Computed values

| Formula | System | Functional | Remark | Result |
|---|---|---|---|---|
| am-InGaZnO4 | In atom (bonded to 6 O; 3.87 Å from the defect) at interstitial H (charge +1; as a hydroxyl; nearest metals Ga at 2.5 Å, Zn at 2.6 Å, Zn at 2.7 Å, In at 2.7 Å and Zn at 3.1 Å) | r²SCAN | such values missed their lab check, which had only other elements; a learned potential made the glass | QCC C_Q for In-115 -174 MHz; EFG asymmetry parameter η 0.48 |
| amorphous In-Ga oxide (In:Ga = 3:1) | In atom (bonded to 5 O; to 4 O without the defect; 2.92 Å from the defect) at interstitial H (charge -1; as a hydroxyl; nearest metals In at 2.6 Å, In at 2.8 Å, In at 2.8 Å, In at 2.9 Å and Ga at 3.0 Å) | r²SCAN | such values missed their lab check, which had only other elements; a learned potential made the glass; the structure isn't a minimum in HSE06; it may ionize in a larger cell; metals trap two of the electrons, and in HSE06 such forms are almost never as stable as charge +1; includes a lasting rearrangement of the glass | QCC C_Q for In-115 -384 MHz; EFG asymmetry parameter η 0.43 |
| amorphous mixed oxide of indium, gallium and zinc in the atomic proportions 5:1:3 | In atom (bonded to 5 O and 1 H; to 5 O without the defect; 2.29 Å from the defect) at interstitial H (charge -1; as H on metal; nearest metals In at 2.0 Å, In at 2.1 Å, In at 2.3 Å, Zn at 2.8 Å and Ga at 3.4 Å) | LAK on r2SCAN geometries | such values missed their lab check, which had only other elements; a learned potential made the glass; usually not the lowest form at this charge | QCC C_Q for In-115 -156 MHz |
| am-In2O3 | In atom (bonded to 5 O at 2.04 to 2.21 Å), defect-free, quenched sample 2 | r²SCAN | such values missed their lab check, which had only other elements; a learned potential made the glass | QCC C_Q for In-115 -75 MHz; EFG asymmetry parameter η 0.65 |
| amorphous mixed oxide of indium, gallium and zinc in the atomic proportions 5:1:6 | In atom (bonded to 5 O; to 6 O without the defect; 3.45 Å from the defect) at an O vacancy (charge 0; the missing O was bonded to 1 In, 1 Ga and 1 Zn; nearest metals Zn at 1.5 Å, Ga at 1.7 Å, In at 2.7 Å, Zn at 3.2 Å and Zn at 3.4 Å) | HSE06 on r2SCAN geometries | such values missed their lab check, which had only other elements; a learned potential made the glass; it may ionize in a larger cell; the sign means little, as η is near 1 | QCC C_Q for In-115 215 MHz |
| amorphous mixed oxide of indium, gallium and zinc in the atomic proportions 10:1:1 | In atom (bonded to 6 O; 2.64 Å from the defect) at interstitial H (charge +1; as a hydroxyl; nearest metals In at 2.6 Å, In at 2.6 Å, Ga at 2.7 Å, In at 3.1 Å and Zn at 3.2 Å) | HSE06 on r2SCAN geometries | such values missed their lab check, which had only other elements; a learned potential made the glass; the sign means little, as η is near 1 | QCC C_Q for In-115 114 MHz |
| amorphous mixed oxide of indium, gallium and zinc in the atomic proportions 3:1:2 | In atom (bonded to 6 O at 2.13 to 2.24 Å), defect-free, quenched sample 2 | r2SCAN with semicore states | such values missed their lab check, which had only other elements; a learned potential made the glass | QCC C_Q for In-115 68 MHz |
| amorphous mixed oxide of indium, gallium and zinc in the atomic proportions 2:1:1 | In atom (bonded to 6 O; to 4 O without the defect; 3.04 Å from the defect) at interstitial H (charge -1; as a hydroxyl; nearest metals Zn at 2.3 Å, In at 2.6 Å, In at 2.7 Å, In at 3.0 Å and In at 3.0 Å) | HSE06 on r2SCAN geometries | such values missed their lab check, which had only other elements; a learned potential made the glass; it may ionize in a larger cell; metals trap two of the electrons, and in HSE06 such forms are almost never as stable as charge +1 | QCC C_Q for In-115 -186 MHz |
| amorphous mixed oxide of indium, gallium and zinc in the atomic proportions 1:1:2 | In atom (bonded to 5 O at 2.09 to 2.16 Å), defect-free, quenched sample 2 | r2SCAN with semicore states | such values missed their lab check, which had only other elements; a learned potential made the glass | QCC C_Q for In-115 -213 MHz |
| amorphous mixed oxide of indium, gallium and zinc in the atomic proportions 4:2:3 | In atom (bonded to 5 O at 2.04 to 2.19 Å), defect-free, quenched sample 2 | HSE06 on r2SCAN geometries | such values missed their lab check, which had only other elements; a learned potential made the glass | QCC C_Q for In-115 224 MHz |